Computed values

Hf2CN (R3m), neutral N-on-C antisite, 28-atom cell, from the pure elements | HSE06 (remark: doubtful: it includes the strain energy of another functional's geometry) | E_f -2.28 eV
Mg2BeCd3Te6 (P3m1), neutral Te-on-Be antisite defect (Te_Be), relative to the pure elements, supercell of 48 atoms | GGA-PBEsol | E_f 1.19 eV
Y2ZrInO (P4/mmm), neutral Zr-on-Y antisite, 30-atom cell, from the pure elements | r²SCAN | E_f 0.55 eV
SrY3Zn4 (P4/mmm), neutral Zn-on-Sr antisite defect (Zn_Sr), relative to the pure elements, supercell of 32 atoms | HSE06 (remark: doubtful: it includes the strain energy of another functional's geometry) | E_f 0.43 eV
Ti2VC (P63/mmc), neutral vanadium-on-Ti antisite defect, relative to the pure elements, supercell of 32 atoms | OFR2 (remark: doubtful: it includes the strain energy of another functional's geometry) | E_f 0.07 eV
PtNi5Al6 (Pmmm), neutral vacant Ni site (Va_Ni) (site 3 of 3), relative to the pure elements, supercell of 24 atoms | GGA-PBEsol | E_f 1.05 eV
Ti3Nb2Al2C3 (R-3m), neutral C self-interstitial (C_i), relative to the pure elements, supercell of 40 atoms | r2SCAN+D3(BJ) | E_f 1.18 eV
La2CuZn4Al3 (P-4m2), neutral Al-on-La antisite, 30-atom cell, from the pure elements | HSE06 (remark: doubtful: it includes the strain energy of another functional's geometry) | E_f 3.58 eV
Tl2Cr2PbO8 (R-3m), neutral Cr-on-Tl antisite, 26-atom cell, from the pure elements | r2SCAN+rVV10 | E_f 0.89 eV
Ti6CO2 (Pnnm), neutral vacant C site (Va_C), relative to the pure elements, supercell of 36 atoms | SevenNet-0 (machine-learned potential) | E_f 2.29 eV
Ge3P4 (P-43m), neutral interstitial Cu (Cu_i), 28-atom supercell, Ge-rich conditions | GGA-PBEsol (remark: doubtful) | E_f -0.74 eV
BaIrPdO6 (P312), neutral Ba self-interstitial (Ba_i), relative to the pure elements, supercell of 27 atoms | MACE-MPA-0 (machine-learned potential) | E_f -3.32 eV